Computed values

r2SCAN (VASP, relaxed) run on C-for-Si substitution on the amorphous side of the Ti0.50(Si,Ge)0.50/Si0.5Ge0.5 junction (sample 21, site 2, local environment: 4 Ti, 2 Ge, 1 Si) finished: segregation energy from the bulk = -0.673 eV, shift of the electron barrier = 0.0246 eV, volume added by the dopant = -10.6 Å³
PET-MAD (a learned potential, unrelaxed) run on antimony dopant replacing silicon at film site 1, next to 1 Ti and 4 Si atoms, in sample 22 of an amorphous Ti0.50Si0.50 contact to silicon finished: segregation energy from the bulk = -0.455 eV
OrbMol (a learned potential, on PBE0 structures) run on insertion reaction of BCl with the H3Ge-Cl bond finished: binding energy of the complex = 8.26 kJ/mol, insertion barrier = 22.36 kJ/mol, reaction energy = -254.06 kJ/mol
LDA (Quantum ESPRESSO, on a learned potential's structure) run on a Σ11(113) grain boundary in Rh with H in hole 1 finished: segregation energy per defect = -0.205 eV, boundary energy = 0.294 J/m²
OrbMol (a learned potential, on PBE0 structures) run on H3C–SiH3 bond insertion by GeH(NH2) finished: insertion barrier = 132.73 kJ/mol, reaction energy = -73.41 kJ/mol
r2SCAN meta-GGA run on substitutional Sn on Si site 1 of plane 4, with 4 Si nearest neighbors, in sample 2 of an amorphous Mo0.33Si0.67 contact to Si finished: volume added by the dopant = 9.37 Å³, energy left once the dopant is taken out = -0.0015 eV, volume change left once the dopant is taken out, in size = 1.5 Å³
PET-MAD (a learned potential) run on oxygen on W(110) at +2% strain finished: O adsorption energy at 1/4 ML = -4.88 eV, O adsorption energy from 1/4 to 1/2 ML = -5.02 eV, O adsorption energy from 1/2 to 1 ML = -4.42 eV, upright O vibration at 1/4 ML = 486 cm⁻¹
r2SCAN (VASP, relaxed) run on Si0.5Ge0.5 contacted by amorphous Ti0.50(Si,Ge)0.50 (wide sample 3) with the Si atom at site 3 of plane 4 (first neighbours: 2 Ge, 2 Si) replaced by As finished: segregation energy from the bulk = -0.801 eV, shift of the electron barrier = -0.286 eV, volume added by the dopant = 3.24 Å³